DFT results

surface-bound SiBrI2 on silicon-terminated Mo5Si3(110) by r2SCAN+rVV10//rev-vdW-DF2 (remark: the same calculation in rev-vdW-DF2 missed its lab check) => reaction energy of formation from gaseous HBr, SiH4, HI and H2 -3.80 eV
missing O atom near the interface of SiO2 with 4H-SiC(1-100), 2.0 Å into the amorphous SiO2 from interface 1, at a site bonded to 2 Si, Fermi level at the VBM of 4H-SiC, against O2 molecules by DFT-r2SCAN (remark: one site in one model; not checked against measurements) => ΔHf (q = +2) 6.94 eV
Rh(chd)(cyclo[C(CHCH3)CHCHCHCH]) adsorbed on Rh(100), chd: 1,3-cyclohexadiene by RPBE//rev-vdW-DF2 (remark: the same calculation in rev-vdW-DF2 missed its lab check; a bond is so stretched that an adsorbate may be little more than its pieces; an adsorbate's ring lies on the surface, and has nearly left its metal) => E_f [reference phases: Rh(s), CH4(g), H2(g)] 14.20 eV
oxygen vacancy (V_O) close to the interface between amorphous Y2O3 and amorphous SiO2, 0.7 Å into the amorphous Y2O3 from interface 1, at a site bonded to 1 Si + 3 Y, Fermi level at the VBM of amorphous Y2O3, against O2 molecules by HISS (remark: one site in one model; a nearby site is lower; a lower state of another sort isn't counted; a lower structure may be missing; not checked against measurements) => ΔHf (q = +2) 1.15 eV
O vacancy near the amorphous SiO2/β-Ga2O3(010) interface, 5.3 Å into the β-Ga2O3 from interface 1, at a site bonded to 3 Ga, Fermi level at the VBM of β-Ga2O3, against O2 molecules by DFT-HSE06 (remark: one site in one model; not checked against measurements) => ΔHf (q = +2) -1.19 eV, ΔHf (q = +1) 2.05 eV, ΔHf (q = 0) 4.60 eV
O vacancy near the a-Al2O3/ZnO(11-20) interface, 2.3 Å into the amorphous Al2O3 from interface 2, at a site bonded to 3 Al, Fermi level at the VBM of ZnO, against O2 molecules by DFT-HSE06 (remark: one site in one model; a nearby site is lower; a lower state of another sort isn't counted; not converged with the cell's size; a lower structure may be missing; not checked against measurements) => ΔHf (q = +2) 1.19 eV
SiH3SiHSiH3 adsorbed on Si-terminated Mo3Si(110) precovered with 5.9 I per nm², 1.35 nm² cell by rev-vdW-DF2 (remark: this method missed its lab check on clean surfaces; an adsorbate has partly split) => E_f (vs. SiH4(g), H2(g)) 0.47 eV, change in adsorbate binding energy from the clean surface (positive = weakened, negative = strengthened) 2.57 eV
SiH3 on NiSi(111) (Ni/Si termination) precovered by N,N′-dimethylacetamidinate at 1.9 per nm², 1.54 nm² cell, Me-amd: N,N'-dimethylacetamidinate by rev-vdW-DF2 (remark: this method missed its lab check on clean surfaces; the layer rearranges into a higher form than its reference, and a lower one may exist; the search may have missed a lower arrangement of the layer) => E_f (vs. SiH4(g), H2(g)) -0.69 eV